First-principles data

Calculations on LiAg3I4 (space group P-43m) with HSE06, on r2SCAN+rVV10's cells yield a HSE06 gap's slope with pressure of 25.9 meV per GPa.